At the r²SCAN level, manganese on the silicon site at the undissociated screw dislocation in Si [Fd3̄m] (Burgers vector 1/2⟨110⟩, line along ⟨110⟩, core structure: glide set, reconstructed with a double period, one defect per 15.4 Å of line) (remark: not checked against measurements) shows a (+1/0) transition level above the bulk valence band maximum for the defect in bulk material of 0.17 eV and a (0/-1) transition level above the bulk valence band maximum for the defect in bulk material of 0.51 eV.
At the r²SCAN level, Ti on C's site at the 90° Shockley partial in C [Fd-3m] (Burgers vector 1/6⟨112⟩, line along ⟨110⟩, glide plane (111), core structure: glide set, with the double-period reconstruction, one defect per 10.1 Å of line) (remark: not checked against measurements) shows a charge transition level ε(0/-1) at the dislocation core, relative to the bulk VBM of 2.67 eV, a charge transition level ε(-1/-2) at the dislocation core, relative to the bulk VBM of 2.80 eV and a (0/-1) transition level above the bulk valence band maximum for the defect in bulk material of 3.73 eV.
At the HSE06 on r2SCAN geometries level, Cu_Si substitutional defect at a 90° Shockley partial with Si core in SiC [F4̄3m] (Burgers vector 1/6⟨112⟩, line along ⟨110⟩, glide plane (111), core structure: glide set, with the double-period reconstruction, one defect per 12.3 Å of line) (remark: not checked against measurements) shows a (-1/-2) transition level above the bulk valence band maximum for the defect in bulk material of 1.93 eV.